First-principles data

MACE-MPA-0 (machine-learned potential) run on Sr₂HfPbO₆ [Fm3̄m, cubic] finished: polycrystalline longitudinal sound velocity = 5.753 km s⁻¹, shear sound speed (polycrystalline) = 3.187 km s⁻¹, Debye characteristic temperature from elastic data = 429.9 K
PET-MAD-S 1.6 (machine-learned potential) run on ordered Y₃In₀.₅Ga₀.₅C [Fm3̄m, cubic], on the lattice of Y6AlGaC2 finished: polycrystalline longitudinal sound velocity = 5.763 km s⁻¹, shear sound speed (polycrystalline) = 3.484 km s⁻¹, Debye characteristic temperature from elastic data = 403.0 K